Computed values

| Compound | Space group | System | Theory | Remark | Result | observed |
|---|---|---|---|---|---|---|
| monoclinic ordered Cs1.5K0.5LiPO4 | No. 11 | - | r²SCAN | - | shear modulus μ 14 GPa; elastic modulus (E) 36 GPa | - |
| La5Y3O12 | P1 | - | HSE06 | - | cell volume per atom 16.9 Å3/atom | - |
| orthorhombic NiSSe(012) slab | No. 31 | - | r2SCAN+rVV10 | may be polar | surface energy per unit area 0.70 J/m^2 | - |
| hexagonal Co3GaGe2 | No. 191 | double counting: fixed, kelvin: 600 | r2SCAN+DMFT at 600 K with a fixed double counting, paramagnetic | - | PM-state E_gap (DMFT) 0.0 eV | - |
| orthorhombic AsInMgTe | No. 31 | neutral tellurium-site vacancy, Te-rich | r2SCAN+rVV10 | - | E_f 3.22 eV | - |
| Cu3In5Sn | P3m1 | - | r²SCAN | - | net spin moment 0.00 μ_B/atom | - |
| orthorhombic BrLi5Te2 | No. 44 | - | r²SCAN | - | formation energy -1.28 eV per atom | - |
| cubic Al3As4CdLi | No. 215 | - | r²SCAN | - | r2SCAN electronic dielectric constant 8.69 | - |
| trigonal Be4Ga2Si5Th5 | No. 164 | - | r²SCAN | - | cell volume per atom 19.6 Å3/atom | - |
| monoclinic Al2GaP3 | No. 9 | - | r²SCAN | - | shear modulus μ 53 GPa; elastic modulus (E) 134 GPa | - |
| tetragonal CoGa4SiTi | No. 123 | - | r²SCAN | - | cell volume per atom 14.7 Å3/atom | - |
| monoclinic copper(I) perrhenate (CuReO4) | No. 14 | - | r2SCAN+U+rVV10 | - | Wulff-averaged surface energy 0.44 J/m^2; proportion of the equilibrium particle surface occupied by the dominant facet type 37 %; equilibrium morphology flatness 1.65; elongation of the Wulff shape 1.12; Wulff crystal sphericity 0.88; formation energy of a 5-nanometer particle -1.427 eV per atom | - |
| triclinic AsF10K2Sb | No. 1 | - | HSE06 | - | calculated E_gap 5.00 eV | - |
| tetragonal dimanganese arsenide (Mn2As) | No. 129 | - | r²SCAN | - | formation energy -0.37 eV per atom | - |
| tetragonal AcO4V(001) slab | No. 88 | - | r²SCAN | - | surface energy per unit area 0.71 J/m^2 | - |
| tetragonal calcium indate (CaIn2O4) | No. 91 | (110) surface | r²SCAN | - | E_vac − E_VBM 5.42 eV | - |
| orthorhombic MnN3Th2 | No. 71 | - | r2SCAN+rVV10 | - | maximum local magnetic moment 2.37 μ_B; spontaneous magnetization 0.00 T; Fermi-level spin polarization magnitude 0.00 %; magnetic energy difference ΔE = E_other − EFM (lowest-energy other order) -82.4 meV per magnetic atom | - |
| monoclinic CLa47MgNi15 | No. 8 | - | r²SCAN | - | formation energy -0.15 eV per atom | - |
| orthorhombic zirconium cobalt (ZrCo) | No. 63 | - | r2SCAN+rVV10 | - | net spin moment 0.00 μ_B/atom | - |
| monoclinic K2SnTe4Zr | No. 13 | - | DD-r2SCANH with spin-orbit coupling | - | Eg^dir − Eg (DD-r2SCANH) 0.03 eV | - |
| rhombohedral thallium bismuth sulfide (TlBiS2) | No. 166 | - | r²SCAN | - | calculated lowest direct bandgap 0.73 eV | band gap 0.4 eV |
| orthorhombic Ga3Ni2Pt | No. 19 | - | r²SCAN | - | density ρ 10.89 g/cm3; energy relative to the most stable decomposition products 23 meV per atom; cohesive energy 4.39 eV per atom; density of states at the Fermi level 0.29 per eV per atom | - |
| cubic Cd4Pt | No. 229 | NSP calculation | r²SCAN | - | cell volume per atom 24.1 Å3/atom | - |
| AlTi15O32 | I-4m2 | - | r²SCAN | - | calculated E_gap 0.05 eV | - |